Calculated properties

Hf-Pt-In compound HfPt₉In₂ [P4/mmm]; DFT-r2SCAN; volume: 16.1 Å³/atom
thallium yttrium magnesium bromide TlYMgBr₆ [P-31c]; r2SCAN+rVV10; nearest neighbours (Mg–Br): 2.68 Å; nearest neighbours (Y–Br): 2.79 Å; nearest neighbours (Tl–Br): 3.26 Å
ordered K₁.₅Na₀.₅F₃ [C2/c]; DFT-r2SCAN; volume: 18.6 Å³/atom
Sr-Ag compound Sr₅Ag [C2/m]; DFT-r2SCAN; volume: 47.4 Å³/atom
strontium palladium bromide SrPdBr₅ [C2/c]; r2SCAN+rVV10; formation energy: -1.20 eV/atom
Ti-V-Mn compound TiV₄Mn [C2/m]; DFT-r2SCAN; states at the Fermi level per eV per atom of its element (Ti 3d): 0.45; states at the Fermi level per eV per atom of its element (V 3d): 1.02; states at the Fermi level per eV per atom of its element (Mn 3d): 0.43
Mg-Zn-Ga compound Mg₂Zn₄Ga₅ [Immm]; DFT-r2SCAN; resistivity times mean free path along worst axis: 12.8 ×10⁻¹⁶ Ω m²
CsPbBF₄Br₂ [P-4m2]; r2SCAN+rVV10; energy above hull: 28 meV/atom; cohesive energy: 4.37 eV/atom; density: 4.62 g/cm³; formation energy with spin-orbit coupling: -2.484 eV/atom
Hf-Zr-Co compound Hf₂ZrCo [P4/mmm]; DFT-r2SCAN; width of hyperbolic range: 0.00 eV; mean interband ε2 from 800 to 2500 nm: 42
chromium cobalt carbide Cr₂CoC [Pnma]; DFT-r2SCAN; log moment slope with log volume: 2.16; hydrostatic bulk modulus: 171 GPa
Hf-V-Ni compound Hf₂V₃Ni [R-3m]; DFT-r2SCAN; elastic constant (C11): 242 GPa; elastic constant (C12): 120 GPa; elastic constant (C13): 126 GPa; elastic constant (C33): 285 GPa; elastic constant (C44): 78.4 GPa; elastic constant (C14): 6.5 GPa
Pd-Cu compound PdCu₆ [R-3m]; DFT-r2SCAN; mean Bader basin volume (Pd): 15.6 Å³; mean Bader basin volume (Cu): 11.5 Å³